Simulation summary

- the gas-phase ion-pair formation e⁻ + ZrF4(py) → ZrF3(py)⁺ + F⁻ + e⁻, py: pyridine: ωB97M-V//ωB97X-D3(BJ) (remark: not checked against measurements) thermochemical threshold energy at 0 K 8.81 eV
- the gas-phase dissociative ionization e⁻ + Mo(allyl)2 → Mo(allyl) + allyl⁺ + 2 e⁻: B2GP-PLYP-D3(BJ)//ωB97X-D3(BJ) (remark: not checked against measurements; a ground state's spin is unsure) thermochemical threshold energy at 0 K 11.31 eV
- fragmentation of surface-bound Nb(cyclo[CCHCHCHCH])(CO)4 into Nb(CO)4 and cyclo[CCHCHCHCH] adsorbates on silicon-terminated NbSi2(10-12): rev-vdW-DF2 Nb-C distance in the transition state (breaking bond) 3.25 Å, magnitude of the transition state's imaginary frequency (rigid slab) 32 cm-1, net Bader charge on the adsorbate in the transition state -1.17 e, zero-point correction to the forward barrier -0.07 eV
- gaseous Nb(NtBu)F, name: (tert-butylimido)fluoroniobium: r2SCAN-D4//ωB97X-D3(BJ) (remark: not checked against measurements) vertical ionization energy 7.04 eV, adiabatic ionization energy 6.78 eV, vertical electron affinity 0.82 eV
- anatase titanium dioxide, Ge-for-Ti substitution, q = +1, S = 1/2, approximate Cs symmetry: hybrid DFT (HSE06) net spin on all the Ge atoms -0.01 electrons, net spin on all the O atoms 1.05 electrons, net spin on all the Ti atoms -0.04 electrons
- amorphous InGaZnO4 cooled from the melt at 270 K/ps, O atom (bonded to 3 In and 1 Ga at 1.89 to 2.27 Å), undefected host, quenched structure no. 5: LAK on r2SCAN geometries (remark: such values missed their lab check; a learned potential made the glass; the sign means little, as η is near 1) quadrupole coupling C_Q of ¹⁷O 1.89 MHz
- zinc blende AlN doped with 33.3% Sc on the cation sites, 0 GPa, Al32Sc16N48 quasirandom supercell, single configuration: DFT (r2SCAN) (remark: not checked against measurements) energy relative to the wurtzite phase 102.1 meV per formula unit
- a Ge vacancy near the interface of pseudomorphic Si0.5Ge0.5 on Si(001), 3.5 Å into the Si0.5Ge0.5 from interface 1, at a site bonded to 2 Ge + 2 Si: hybrid DFT (HSE06) (remark: one site in one model; a nearby site is lower; a lower state of another sort isn't counted; this method missed its lab check) effective correlation energy U (charge -1) 0.10 eV